Q: What does r2SCAN meta-GGA give for tetragonal LiO4I [I4_1/a] (remark: doubtful)?
A: The mh* (harmonic average over directions) is 2.721 mₑ.

Task: estimate the SevenNet-l3i5 (machine-learned potential) result for Zr3Al3C5 [P63/mmc].
Answer: average volume per atom 12.3 Å³ per atom

Q: What does DFT (PBE) give for tetragonal NaSnSb [P4/nmm] (remark: doubtful)?
A: The density of electronic states g(E) within roughly 0.2 eV on either side of the Fermi level is 0.375 states/eV per atom.

Task: estimate the DFT (PBE) result for monoclinic ordered Hf0.25Zr0.25Ti0.5O2 [Pm] (+2% biaxial strain in the (001) plane, other dimensions held).
Answer: mean nearest-neighbour distance 2.006 angstrom, shortest O nearest-neighbour distance 1.897 angstrom and first-shell O bond distance (max.) 2.241 angstrom